Calculated properties

KCdSb (potassium cadmium antimonide) (P4/nmm) was studied in r2SCAN+rVV10, where its electric field gradient Vzz at Sb equals 1.22 ×10²¹ V/m², its EFG asymmetry (Sb) equals 0.00, its magnitude of CQ(Sb) equals 16.0 MHz and its highest NQR transition frequency for Sb equals 4.80 MHz. AsGeNaRh2 (I4mm) was studied in r2SCAN, where its electric field gradient Vzz at Ge equals 5.64 ×10²¹ V/m², its EFG asymmetry (Ge) equals 0.00, its magnitude of CQ(Ge) equals 26.7 MHz, its highest NQR transition frequency for Ge equals 4.45 MHz, its electric field gradient Vzz at As equals 3.87 ×10²¹ V/m² and its EFG asymmetry (As) equals 0.00. BaCu5Al2 (Immm) was studied in r2SCAN, where its electric field gradient Vzz at Ba equals -4.40 ×10²¹ V/m², its EFG asymmetry (Ba) equals 0.18, its magnitude of CQ(Ba) equals 25.1 MHz, its highest NQR transition frequency for Ba equals 12.6 MHz, its electric field gradient Vzz at Al equals -2.37 ×10²¹ V/m² and its EFG asymmetry (Al) equals 0.10. BaNi4Ga2 (P42/mnm) was studied in r2SCAN, where its electric field gradient Vzz at Ba equals 13.4 ×10²¹ V/m², its EFG asymmetry (Ba) equals 0.33, its magnitude of CQ(Ba) equals 76.4 MHz, its highest NQR transition frequency for Ba equals 38.9 MHz, its electric field gradient Vzz at Ni equals 0.45 ×10²¹ V/m² and its EFG asymmetry (Ni) equals 0.87.